* trigonal Mo2WZrS8 [P3m1], neutral Mo vacancy (site 1 of 2), 36-atom supercell, referenced to the pure elements: r2SCAN+rVV10 (remark: doubtful: the cells may differ in a second way, such as a distortion that only some of them made, so their differences needn't come from the stated change) energy of formation 6.14 eV
* Cd3SSe2 [P3m1], neutral Se vacancy (site 3 of 4), 36-atom cell, from the pure elements: PET-MAD-S 1.6 (machine-learned potential) energy of formation 3.11 eV
* Pb2SeTe [Pmmn], neutral Te vacancy, 32-atom cell, from the pure elements: PBEsol energy of formation 2.08 eV
* trigonal AlPtTh [P31m], neutral Th vacancy, 54-atom supercell, referenced to the pure elements: r2SCAN (remark: doubtful) energy of formation 3.50 eV
* Ga6Al2N5As3 [P1], neutral Al vacancy (next to 2 N), 32-atom cell, from the pure elements: PET-MAD-S 1.6 (machine-learned potential) energy of formation 2.55 eV
* trigonal MoW3S5Te3 [P3m1], neutral Mo-on-W antisite defect (site 2 of 3), 36-atom supercell, referenced to the pure elements: SevenNet-l3i5 (machine-learned potential) (remark: doubtful: it includes the strain energy of another functional's geometry) energy of formation -0.22 eV
* monoclinic Si5Ge3Sn2 [Cm], neutral Sn vacancy (next to 4 Ge), 30-atom supercell, referenced to the pure elements: r2SCAN energy of formation 2.73 eV
* phenacite-type zinc orthogermanate, neutral O vacancy (site 2 of 4), 42-atom supercell, referenced to the pure elements: r2SCAN energy of formation 4.08 eV
* rhombohedral MoHf4C5 [R-3m], neutral Hf vacancy (site 2 of 2), 30-atom supercell, referenced to the pure elements: PBEsol energy of formation 9.55 eV
* tetragonal Ga3InAu4Sr2 [P-4m2], neutral Au vacancy (site 1 of 3), 30-atom supercell, referenced to the pure elements: MACE-MPA-0 (machine-learned potential) energy of formation 1.00 eV
* NbIr2Rh [P4/mmm], neutral Ir-on-Nb antisite, 32-atom cell, from the pure elements: HSE06 (remark: doubtful: it includes the strain energy of another functional's geometry) energy of formation 4.34 eV
* monoclinic CuNiLi2O4 [P2/m], neutral O vacancy (3-fold site), 32-atom supercell, referenced to the pure elements: r2SCAN+rVV10 energy of formation 2.30 eV
* orthorhombic Zn5Cd3Se8 [Pmm2], neutral Zn vacancy (site 1 of 5), 32-atom supercell, referenced to the pure elements: r2SCAN energy of formation 3.85 eV
* monoclinic AlGa3In4As8 [Pm], neutral In-on-Ga antisite defect (site 1 of 3), 32-atom supercell, referenced to the pure elements: LDA (remark: doubtful: it includes the strain energy of another functional's geometry) energy of formation 0.18 eV
* Ta2NbVO10 [Amm2], neutral V interstitial, 28-atom cell, from the pure elements: HSE06 energy of formation -3.66 eV
* Bi4Se2S [R-3m], neutral Se-on-Bi antisite (6-fold site), 28-atom cell, from the pure elements: r2SCAN+D3(BJ) energy of formation 1.69 eV
* hexagonal KRb2As [P63/mmc], neutral H in an interstitial position, 32-atom supercell, referenced to the pure elements: PET-MAD-S 1.6 (machine-learned potential) energy of formation 0.18 eV
* Ca5Si2Bi [Fmmm], neutral Ca-on-Bi antisite, 32-atom cell, from the pure elements: PET-OMAD-S (machine-learned potential) energy of formation 4.04 eV
* PtHf2S3Se3, neutral S vacancy (site 1 of 3) in a sheet, 27-atom supercell, referenced to the pure elements: TM (remark: doubtful: it includes the strain energy of another functional's geometry) energy of formation 2.11 eV
* FeGe3 [P-1], neutral Ge vacancy (site 3 of 3), 32-atom cell, Fe-rich: MACE-MPA-0 (machine-learned potential) energy of formation 0.91 eV
* hexagonal Pd6TaHf [P63/mmc], neutral C in an interstitial position, 32-atom supercell, referenced to the pure elements: TM (remark: doubtful: it includes the strain energy of another functional's geometry) energy of formation 1.95 eV
* tetragonal Zn2PdZr3 [P4/mmm], neutral Pd vacancy, 24-atom supercell, referenced to the pure elements: MACE-MPA-0 (machine-learned potential) energy of formation 2.36 eV
* rhombohedral Zn8SSe7 [R3m], neutral Zn vacancy (site 6 of 8), 48-atom supercell, referenced to the pure elements: PBEsol energy of formation 3.26 eV
* monoclinic AgS2 [Cc], neutral S vacancy (site 4 of 4), 36-atom supercell, S-rich conditions: PBEsol energy of formation 0.40 eV
* monoclinic Cu4Ca3Si2 [C2/m], neutral Si-on-Cu antisite defect (next to 2 Cu and 1 Si), 27-atom supercell, referenced to the pure elements: vdW-DF3-opt2 (remark: doubtful: it includes the strain energy of another functional's geometry) energy of formation -0.80 eV
* trigonal Zn2MgSrGe2 [P-3m1], neutral Mg-on-Ge antisite defect, 24-atom supercell, referenced to the pure elements: PBEsol energy of formation 1.39 eV
* orthorhombic Cd3S2Se [Immm], neutral Se-on-S antisite defect, 30-atom supercell, referenced to the pure elements: PBEsol energy of formation 0.19 eV
* rhombohedral TlBa2KI6 [R3], neutral Ba vacancy (site 2 of 2), 30-atom supercell, referenced to the pure elements: HSE06 energy of formation 6.90 eV
* Y4GaAsS2 [P2/m], neutral Ga-on-S antisite (site 1 of 2), 32-atom cell, from the pure elements: HSE06 (remark: doubtful: it includes the strain energy of another functional's geometry) energy of formation 4.05 eV
* tetragonal W3V3N4 [P4mm], neutral W vacancy (site 3 of 3), 40-atom supercell, referenced to the pure elements: r2SCAN (remark: doubtful) energy of formation -0.45 eV
* Sr2TlInI6 [R3], neutral I interstitial, 30-atom cell, from the pure elements: LDA (remark: doubtful: it includes the strain energy of another functional's geometry) energy of formation -0.53 eV
* trigonal CuMgSi [P31m], neutral Mg-on-Si antisite defect (next to 3 Cu and 6 Mg), 27-atom supercell, referenced to the pure elements: SevenNet-l3i5 (machine-learned potential) energy of formation 0.95 eV